Simulation summary

| Compound | Case | Method | Remark | Result |
|---|---|---|---|---|
| OH-terminated α-cristobalite SiO2(101) with 4.9 OH nm⁻² as single silanols | reaction O-Hf(OiPr)3* → O-Hf(OH)(OiPr)2* + MeCH=CH2 (alkene elimination; following O-H* + Hf(OiPr)4 → O-Hf(OiPr)3* + iPrOH; the grafted Hf is bonded to one O and one OH of the surface), A_cell = 1.63 nm² | HSE06-D3(BJ)//r²SCAN+rVV10 with a ωB97M-V cluster correction | not checked against measurements | barrier height ΔE‡ 1.84 eV; reverse barrier from the adsorbed products 1.40 eV |
| (110) surface of silicon with every outermost atom terminated by a single hydrogen atom | etch step (*Si)(*SiH)2Si• + HBr(g) → (*Si)(*SiH)2SiBr + H(g) (the dangling bond taking Br from HBr), A_cell = 1.25 nm² | RPBE//r²SCAN+rVV10 | r2SCAN+rVV10 missed its lab check on barriers; a lower path may exist; no saddle was found; semilocal DFT tends to lower or remove radicals' barriers | E(TS) − E(adsorbed reactants) 0.71 eV |
| H-Ge(100) surface (2×1, 1 H on each dimer atom) | etch step (*Ge)2(*GeH)Ge(NH2) + H2O(g) → (*Ge)2Ge(NH2)(OH) + *GeH2 (H2O breaking the Ge-Ge dimer bond), A_cell = 1.28 nm² | HSE06-D3(BJ)//r²SCAN+rVV10 with a ωB97M-V cluster correction | r2SCAN+rVV10 missed its lab check on barriers | E(TS) − E(adsorbed reactants) 1.36 eV; transition-state energy relative to the separated reactants 0.96 eV; ΔE‡_rev 1.16 eV |
| β-Si3N4(0001) slab with 6.0 NH2 and 6.0 NH surface sites per nm² | reaction N-InMe(NH2)* + NH3 → N-In(NH2)2* + CH4 (co-reactant's ligand exchange; following N-H* + InMe3 → N-InMe2* + CH4 and then N-InMe2* + NH3 → N-InMe(NH2)* + CH4; the grafted In is bonded to one N and two NH2 of the surface), A_cell = 1.50 nm² | RPBE//r²SCAN+rVV10 | r2SCAN+rVV10 missed its lab check on barriers | E(TS) − E(adsorbed reactants) 1.65 eV; transition-state energy relative to the separated reactants 1.56 eV; reverse barrier from the adsorbed products 1.96 eV |
| Si0.5Ge0.5(100) with mixed Si-OH/Ge-H dimer termination, on alternate sides of the row | etch step (*GeH)(*Si)2Si(OH) + HCl(g) → (*GeH)(*Si)SiCl(OH) + *SiH (HCl breaking the Si-Si back bond), site Si initially bonded to O (1.66 Å), Si (2.35 Å), Si (2.37 Å) and Ge (2.47 Å), 1.22 nm² cell | ωB97M-V//r²SCAN+rVV10 with a CCSD(T) cluster correction | r2SCAN+rVV10 missed its lab check on barriers; a lower path may exist; one random arrangement of the alloy | forward activation barrier starting from the adsorbed reactant 1.72 eV; transition-state energy relative to the separated reactants 1.32 eV; backward reaction barrier 1.93 eV |
| bare monoclinic HfO2(-111) | reaction AlCl3 → AlCl2* + Cl* (dissociative adsorption), A_cell = 1.31 nm² | HSE06-D3(BJ)//r²SCAN+rVV10 | r2SCAN+rVV10 missed its lab check on barriers; a higher saddle may lie on the way; the saddle covers only a later part of the step | E(TS) − E(adsorbed reactants) 0.39 eV; transition-state energy relative to the separated reactants -3.39 eV |